DFT results

Cd3SSeTe(010) surface in Imm2, No. 44, 11.1 Å film / PBEsol (remark: doubtful: it includes the strain energy of another functional's geometry) / surface energy 0.32 J/m²
m-ZrO$_2$, niobium-on-zirconium substitution (Nb$_{\mathrm{Zr}}$), 25% Nb substitution / PBEsol / net spin moment of the cell 1 μB / largest spin moment on one atom 0.493 μB
trigonal PdPtSbBi (11$\bar{2}$0) in P3m1, thickness t = 6.3 Å / BLYP / work function 4.10 eV
orthorhombic Ga$_4$AlAs$_4$Sb in Imm2 / PBE (remark: without LO-TO splitting) / highest zone-center phonon frequency 355 cm⁻¹
trigonal In$_6$SbAs$_2$P$_3$ in P31m / PBE / formation energy -0.19 eV per atom
orthorhombic KNbO$_3$, tungsten-on-niobium substitution (W$_{\mathrm{Nb}}$), 25% W doping, -1% biaxial strain in the (100) plane / PBEsol (remark: doubtful) / net spin moment of the cell 0.246 μB / largest spin moment on one atom 0.067 μB
GeS in R3m / PBEsol / lattice constant a 3.760 Å / lattice constant c 9.458 Å / density 4.505 g/cm³ / mean distance to the nearest neighbour 2.557 Å / mean distance from Ge to its 6 nearest neighbours 2.689 Å [experiment: GeS (amorphous): density = 3.31 g/cm³ (freshly precipitated powder)]
rocksalt RbBr (110) in Fm$\bar{3}$m, thickness t = 9.9 Å / LDA / electron affinity 2.10 eV
trigonal MgZn$_2$Te$_3$ in P3m1 / PBE / formation energy -0.59 eV per atom
Sn3SiC4 in P-43m / MACE-MPA-0 (machine-learned potential) / shear modulus (Hill average) 65.19 GPa / Young's modulus (Hill average) 172.3 GPa / highest zone-centre vibration of the computed cell 621.3 cm⁻¹ / energy of mixing from SiC and SnC in the F-43m structure 17.81 meV/atom / Poisson's ratio (Hill average) 0.322 / Vickers hardness (empirical estimate) 9.843 GPa
2H-SnS2 in P-3m1, sheet, 1 layer / PBE+D3(BJ) / electron affinity 5.19 eV [experiment: SnS2 (P-3m1): electron affinity = 4.16 eV (single crystal, 300 K, slight surface contamination, possible band bending, XPS and IPES)]
hexagonal La$_2$O$_3$ (0001) in P$\bar{3}$m1, thickness t = 6.0 Å / PW91 (remark: doubtful: it includes the strain energy of another functional's geometry) / surface energy 0.64 J/m²
monoclinic SnSiS$_2$Se$_2$ in Pm / HSE06@PBE / computed widest gap near the Fermi level 0.654 eV / computed gap between filled and empty levels 0.654 eV
orthorhombic NbW (110) in Cmme, thickness t = 9.2 Å / r2SCAN / work function 3.96 eV
L21 CrCo$_2$Si (110), thickness t = 5.9 Å / PBEsol / mean distance to the nearest neighbour 2.342 Å / distance between the film's outermost nuclei 4.149 Å / shortest distance between two atoms 2.269 Å
anti-CdI2-type Ti$_2$O in P$\bar{3}$m1 / PBE+U / density of states within about 0.2 eV of the Fermi level 0.366 states/eV per atom